Computed values

compound & space group & system & theory & result \\
\hline
Ba$_2$ZnSn (010) surface & P2$_1$/m, no. 11 & film thickness 7.2 Å & HISS & valence band maximum below the vacuum level 2.84 eV \\
ScPd$_5$In$_2$ & I4/mmm, no. 139 & neutral vacant In site, periodic cell with 32 atoms & HSE06 & average DOS within approximately ±0.4 eV of the Fermi level 0.304 states/eV per atom \\